formula	case	method	remark	result
Σ5 (210)[001] symmetric tilt grain boundary in L12 Al3Sc	loaded normal to the GB at 0 K, lateral dimensions fixed, 56-site bicrystal, minimum width 4.1 Å, GB spacing 13 Å, 450 eV cutoff, strain relative to the clean bicrystal length, tension positive	PBEsol	not fully relaxed	normal stress (at 18.75% strain) 9.0 GPa; normal stress (at 19.5% strain) 6.8 GPa; normal stress (at 21% strain) 8.8 GPa
Sc substituting for Cu at the Σ5 (310)[001] symmetric tilt grain boundary in fcc Cu	one Sc atom per 0.20 nm² of boundary, pulled along its normal at 0 K with the lateral lattice held, 40-site bicrystal 3.6 Å across at its narrowest with boundaries 12 Å apart, strain counted from the clean bicrystal's length, tension positive	r²SCAN	not fully relaxed	normal stress (at 23.25% strain) 12.8 GPa; normal stress (at 24% strain) 13.0 GPa; normal stress (at 27% strain) 12.8 GPa; normal stress (at 30% strain) 12.2 GPa